Compound & Space group & Functional & Result \\
\hline
CaSn(PO$_4$)$_2$ & C2/c & HSE06 & calculated bandgap 5.63 eV \\
C$_5$H$_4$O$_3$ & P2$_1$/c & r²SCAN+rVV10 & nearest-neighbour H–O distance 1.01 angstrom; nearest-neighbour C–H distance 1.08 angstrom; nearest-neighbour C–O distance 1.24 angstrom; shortest C–C bond length 1.35 angstrom \\
CaBi$_2$Cu$_2$O$_4$Se$_2$ & I4/mmm & r²SCAN+rVV10 & width of the hyperbolic region 0.00 eV; mean imaginary part of the interband dielectric function from 800 to 2500 nm 6.9 \\
cesium lanthanum copper selenide (CsLa$_2$CuSe$_4$) & Cmcm & r²SCAN+rVV10 & K/G 1.98; P-wave velocity V$_P$ 3.73 km/s; transverse speed of sound 2.05 km/s; average acoustic velocity 2.29 km/s; Debye characteristic temperature 219 K; minimum lattice thermal conductivity 0.45 W/m-K \\
Ti-Ni-Ir compound Ti$_4$NiIr$_3$ & I4/mmm & r2SCAN & mean atoms-in-molecules (AIM) basin volume for Ti 9.2 Å^3; mean atoms-in-molecules (AIM) basin volume for Ni 14.7 Å^3; mean atoms-in-molecules (AIM) basin volume for Ir 21.6 Å^3 \\
Sc-Ir-In compound Sc$_6$IrIn$_5$ & Immm & r2SCAN & abs. cross section per particle volume (small sphere in water, 400–700 nm) 14 μm²/μm³; abs. cross section per particle volume (small sphere in water, 700–1350 nm) 6.1 μm²/μm³ \\
La$_8$Ge$_5$Sb & I$\bar{4}$ & r2SCAN & net magnetic moment μ 0.00 μB/atom \\
rubidium potassium cobalt fluoride (Rb$_2$KCoF$_6$) & C2/m & r²SCAN+U & average Bader charge of Rb 0.92 e; average Bader charge of K 0.88 e; average Bader charge of Co 1.99 e; average Bader charge of F -0.78 e \\
yttrium gallium telluride (Y$_3$GaTe$_6$) & Cmc2$_1$ & r²SCAN+rVV10 & electron effective mass along [001] 0.42 mₑ; conduction-band effective mass along a 0.68 mₑ; m$_e$* along b 0.74 mₑ \\
K2SiO2(NH2)2 & P21/c & r2SCAN & elastic constant C$_{44}$ 23.0 GPa; elastic constant C$_{55}$ 19.2 GPa; elastic constant C$_{66}$ 20.7 GPa; elastic constant C$_{15}$ -0.7 GPa; elastic constant C$_{25}$ 0.6 GPa; elastic constant C$_{35}$ -1.7 GPa \\
BaAu2Zn2 & I4/mmm & r2SCAN & electric field gradient V$_{zz}$ at Ba 2.60 ×10²¹ V/m²; barium electric field gradient (EFG) asymmetry parameter 0.00; Ba quadrupolar coupling constant C$_Q$ (absolute value) 14.8 MHz; highest ν$_{NQR}$(Ba) 7.41 MHz; electric field gradient V$_{zz}$ at Zn 0.40 ×10²¹ V/m²; zinc electric field gradient (EFG) asymmetry parameter 0.00 \\
Pd-Cu-Au compound Pd$_4$Cu$_4$Au & I4/mmm & r2SCAN & shear modulus μ 50.9 GPa; E-modulus 139 GPa; ν 0.36; crystallographic density D$_x$ 11.7 g cm⁻³; hydrostatic bulk modulus 171 GPa; elastic anisotropy (universal index) 1.6 \\